Computed values

Fr2CeF6 (space group P-3m1)
functional: r2SCAN+U
volume: 21.9 Å³ per atom

BaLa2CuO5 (space group I4/mcm)
functional: r2SCAN
volume: 15.3 Å³ per atom

KCd2AlF8 (space group P2/m)
functional: r2SCAN
volume: 14.1 Å³ per atom

Mn5AuS8 (space group F-43m)
functional: r2SCAN
volume: 18.7 Å³ per atom

Cu3TiS4 (space group I-42m)
functional: r2SCAN
volume: 18.4 Å³ per atom

BaIr2Ga2B (space group P4/mmm)
functional: r2SCAN
volume: 18.3 Å³ per atom

CuCm4O7 (space group C2/m)
functional: r2SCAN
volume: 14.0 Å³ per atom

Sc3Pt2Ga9 (space group Immm)
functional: r2SCAN
volume: 17.0 Å³ per atom